Simulation summary

According to LC-ωPBE-D3(BJ)/SMD//B3LYP-D4 with no outer waters, the aqueous conversion of [Zn(C3H6NO2)(H2O)4]⁺ (octahedral, singlet, ligand bound by 1 amine N and 1 carboxyl O) to [Zn(C3H6NO2)(H2O)3]⁺ (trigonal bipyramidal, singlet, ligand bound by 1 amine N and 1 carboxyl O) (balanced by liquid water; ligand, in any protonation state: L-alaninate) (remark: not checked against measurements) has a ΔG⦵ at 25 °C of -0.4 kJ mol⁻¹.
At the PBE0-D3(BJ)/SMD//B3LYP-D4 with no outer waters level, the aqueous conversion of [TiO(H2PO4)(H2O)4]⁺ (distorted octahedral, singlet, ligand bound by 1 phosphoryl O, protonated at phosphoryl O ×2) to [TiO(H2PO4)(H2O)3]⁺ (square pyramidal, singlet, ligand bound by 1 phosphoryl O, protonated at phosphoryl O ×2) (balanced by liquid water; ligand, in any protonation state: phosphate) (remark: not checked against measurements) shows a ΔG⦵ at 25 °C of 4.2 kJ mol⁻¹.
According to PBE0-D3(BJ)/SMD//B3LYP-D4 with no outer waters, the aqueous conversion of [CeF3(H2O)5]⁺ (dodecahedral, singlet) to [CeF3(H2O)4]⁺ (pentagonal bipyramidal, singlet) (balanced by liquid water) (remark: not checked against measurements) has a ΔG⦵ at 25 °C of -4.0 kJ mol⁻¹.
At the r2SCAN-D4/SMD//B3LYP-D4 with no outer waters level, the aqueous conversion of [Sb(NO3)(OH)2(H2O)2] (distorted square pyramidal, singlet, ligand bound by 1 O) to [Sb(NO3)(OH)2(H2O)] (seesaw, singlet, ligand bound by 1 O) (balanced by liquid water; ligand, in any protonation state: nitrate) (remark: not checked against measurements) shows a ΔG⦵ at 25 °C of -21.0 kJ mol⁻¹.
At the r2SCAN-D4/SMD//B3LYP-D4 with no outer waters level, the aqueous conversion of [Ca(SO4)(H2O)5] (distorted pentagonal bipyramidal, singlet, ligand bound by 2 sulfuryl O) to [Ca(SO4)(H2O)7] (square antiprismatic, singlet, ligand bound by 1 sulfuryl O) (balanced by liquid water; ligand, in any protonation state: sulfate) (remark: not checked against measurements) shows a ΔG⦵ at 25 °C of 7.9 kJ mol⁻¹.
According to ωB97M-V/SMD//B3LYP-D4 with no outer waters, the aqueous conversion of [Sn(NH3)3(H2O)2]²⁺ (roughly square pyramidal, singlet) to [Sn(NH3)3(H2O)]²⁺ (seesaw, singlet) (balanced by liquid water) (remark: not checked against measurements) has a ΔG⦵ at 25 °C of -5.1 kJ mol⁻¹.
According to r2SCAN-D4/SMD//B3LYP-D4 with no outer waters, the aqueous conversion of [Ce(O2)(H2O)6]²⁺ (distorted dodecahedral, singlet, ligand bound by 2 O) to [Ce(O2)(H2O)5]²⁺ (pentagonal bipyramidal, singlet, ligand bound by 2 O) (balanced by liquid water; ligand, in any protonation state: peroxide) (remark: not checked against measurements; a structure keeps a stray imaginary mode) has a ΔG⦵ at 25 °C of 16.1 kJ mol⁻¹.
According to PBE0-D3(BJ)/SMD//B3LYP-D4 with no outer waters, the aqueous conversion of [In(C4H13N3)(H2O)3]³⁺ (distorted octahedral, singlet, ligand bound by 3 amine N) to [In(C4H14N3)(OH)(H2O)3]³⁺ (octahedral, singlet, ligand bound by 2 amine N, protonated at amine N) (balanced by liquid water; ligand, in any protonation state: diethylenetriamine) (remark: not checked against measurements) has a ΔG⦵ at 25 °C of 3.3 kJ mol⁻¹.
According to ωB97M-V/SMD//B3LYP-D4 with 12 explicit outer waters and a learned potential's vibrations, the aqueous conversion of [Sc(C3H2O4)(H2O)4]⁺ (octahedral, singlet, ligand bound by 2 carboxyl O) to [Sc(C3H2O4)(H2O)5]⁺ (capped trigonal prismatic, singlet, ligand bound by 2 carboxyl O) (balanced by liquid water; ligand, in any protonation state: malonate) (remark: not checked against measurements; unsure by about 10 kJ/mol) has a ΔG⦵ at 25 °C of 13.0 kJ mol⁻¹.
At the r2SCAN-D4/SMD//B3LYP-D4 with no outer waters level, the aqueous conversion of [Cu(CHN4)(H2O)4]⁺ (square pyramidal, doublet, ligand bound by 1 ring N) to [Cu(CHN4)(H2O)5]⁺ (octahedral, doublet, ligand bound by 1 ring N) (balanced by liquid water; ligand, in any protonation state: tetrazolate) (remark: not checked against measurements) shows a ΔG⦵ at 25 °C of 2.8 kJ mol⁻¹.
According to LC-ωPBE-D3(BJ)/SMD//B3LYP-D4 with no outer waters, the aqueous conversion of [CeCl(H2O)7]³⁺ (square antiprismatic, singlet) to [CeCl(H2O)8]³⁺ (tricapped trigonal prismatic, singlet) (H₂O(l) used to balance the equation) (remark: not checked against measurements) has a ΔG⦵ at 25 °C of 5.7 kJ mol⁻¹.
At the ωB97M-V/SMD//B3LYP-D4 with no outer waters level, the aqueous conversion of [Fe(H3SiO4)(H2O)5]⁺ (octahedral, quintet, ligand bound by 1 O, protonated at O ×3) to [Fe(H3SiO4)(H2O)4]⁺ (trigonal bipyramidal, quintet, ligand bound by 1 O, protonated at O ×3) (balanced by liquid water; ligand, in any protonation state: silicate) (remark: not checked against measurements) shows a ΔG⦵ at 25 °C of 4.9 kJ mol⁻¹.
According to ωB97M-V/SMD//B3LYP-D4 with no outer waters, the aqueous conversion of [MoO2(HPO4)(OH)(H2O)2]⁻ (distorted octahedral, singlet, ligand bound by 1 phosphoryl O, protonated at phosphoryl O) to [MoO2(HPO4)(OH)(H2O)]⁻ (octahedral, singlet, ligand bound by 2 phosphoryl O, protonated at phosphoryl O) (balanced by liquid water; ligand, in any protonation state: phosphate) (remark: not checked against measurements) has a ΔG⦵ at 25 °C of -8.2 kJ mol⁻¹.
According to r2SCAN-D4/SMD//B3LYP-D4 with no outer waters, the aqueous conversion of [SbF2(OH)(H2O)2] (distorted square pyramidal, singlet) to [SbF2(OH)] (trigonal pyramidal, singlet) (H₂O(l) used to balance the equation) (remark: not checked against measurements) has a ΔG⦵ at 25 °C of -13.6 kJ mol⁻¹.
According to ωB97M-V/SMD//B3LYP-D4 with no outer waters, the aqueous conversion of [CoCl5(OH)]³⁻ (octahedral, singlet) to [CoCl5(OH)]³⁻ (octahedral, quintet) (remark: not checked against measurements; a closed shell was kept, though an open one is lower) has a ΔG⦵ at 25 °C of -12.0 kJ mol⁻¹.
At the ωB97M-V/SMD//B3LYP-D4 with no outer waters level, the aqueous conversion of [Fe(NO3)(OH)(H2O)4]⁺ (octahedral, sextet, ligand bound by 1 O) to [Fe(NO3)(OH)(H2O)3]⁺ (octahedral, sextet, ligand bound by 2 O) (balanced by liquid water; ligand, in any protonation state: nitrate) (remark: not checked against measurements; a structure keeps a stray imaginary mode) shows a ΔG⦵ at 25 °C of -1.0 kJ mol⁻¹.
According to LC-ωPBE-D3(BJ)/SMD//B3LYP-D4 with no outer waters, the aqueous conversion of [Ta(C3H6NO3)(OH)4] (octahedral, singlet, ligand bound by 1 alcohol O and 1 carboxyl O, protonated at amine N) to [Ta(C3H5NO3)(OH)3] (octahedral, singlet, ligand bound by 1 alcohol O, 1 amine N and 1 carboxyl O) (balanced by liquid water; ligand, in any protonation state: L-serinate) (remark: not checked against measurements) has a ΔG⦵ at 25 °C of -12.5 kJ mol⁻¹.
According to r2SCAN-D4/SMD//B3LYP-D4 with no outer waters, the aqueous conversion of [Ti(C5H7NO4)(OH)2(H2O)] (distorted octahedral, singlet, ligand bound by 1 amine N and 2 carboxyl O) to [TiO(C5H8NO4)(OH)(H2O)2] (trigonal bipyramidal, singlet, ligand bound by 1 carboxyl O, protonated at amine N) (balanced by liquid water; ligand, in any protonation state: L-glutamate) (remark: not checked against measurements) has a ΔG⦵ at 25 °C of 20.1 kJ mol⁻¹.
At the PBE0-D3(BJ)/SMD//B3LYP-D4 with no outer waters level, the aqueous conversion of [Cu(CH3S)(H2O)4]⁺ (square pyramidal, doublet, ligand bound by 1 thiol S) to [Cu(CH3S)(H2O)3]⁺ (tetrahedral, doublet, ligand bound by 1 thiol S) (balanced by liquid water; ligand, in any protonation state: methanethiolate) (remark: not checked against measurements) shows a ΔG⦵ at 25 °C of 2.3 kJ mol⁻¹.
At the LC-ωPBE-D3(BJ)/SMD//B3LYP-D4 with no outer waters level, the aqueous conversion of [Fe(NH3)6]²⁺ (octahedral, quintet) to [Fe(NH3)6]²⁺ (octahedral, singlet) (remark: not checked against measurements) shows a ΔG⦵ at 25 °C of 54.5 kJ mol⁻¹.
At the LC-ωPBE-D3(BJ)/SMD//B3LYP-D4 with no outer waters level, the aqueous conversion of [Ce(C2H4NO2)(H2O)7]²⁺ (tricapped trigonal prismatic, doublet, ligand bound by 2 carboxyl O) to [Ce(C2H4NO2)(H2O)7]²⁺ (square antiprismatic, doublet, ligand bound by 1 carboxyl O) (ligand, in any protonation state: glycinate) (remark: not checked against measurements) shows a ΔG⦵ at 25 °C of -4.2 kJ mol⁻¹.
At the ωB97M-V/SMD//B3LYP-D4 with no outer waters level, the aqueous conversion of [In(NH3)5(H2O)]³⁺ (octahedral, singlet) to [In(NH3)5]³⁺ (trigonal bipyramidal, singlet) (H₂O(l) used to balance the equation) (remark: not checked against measurements) shows a ΔG⦵ at 25 °C of 15.9 kJ mol⁻¹.
At the ωB97M-V/SMD//B3LYP-D4 with no outer waters level, the aqueous conversion of [Hf(C6H5O7)(OH)3]²⁻ (distorted octahedral, singlet, ligand bound by 1 alcohol OH and 2 carboxyl O, protonated at coordinated alcohol O) to [Hf(C6H5O7)(OH)3(H2O)]²⁻ (octahedral, singlet, ligand bound by 1 alcohol O and 1 carboxyl O, protonated at carboxyl O) (balanced by liquid water; ligand, in any protonation state: citrate) (remark: not checked against measurements) shows a ΔG⦵ at 25 °C of 29.3 kJ mol⁻¹.
At the LC-ωPBE-D3(BJ)/SMD//B3LYP-D4 with no outer waters level, the aqueous conversion of [Zn(C3H4N2)2(H2O)4]²⁺ (octahedral, singlet, ligand bound by 2 ring N, protonated at ring N ×2) to [Zn(C3H4N2)2(H2O)3]²⁺ (trigonal bipyramidal, singlet, ligand bound by 2 ring N, protonated at ring N ×2) (balanced by liquid water; ligand, in any protonation state: imidazole) (remark: not checked against measurements) shows a ΔG⦵ at 25 °C of -11.7 kJ mol⁻¹.